Calculated properties

crystal, symmetry, case, functional, d_max from Ge to its first coordination shell [Å], out-of-plane strain normal to (001) [%]
ordered Sn₀.₁₂₅Ge₀.₆₂₅Si₀.₂₅, "Cmm2, no. 35", +1.5% biaxial strain in the (001) plane, DFT (r2SCAN), 2.595, -1.107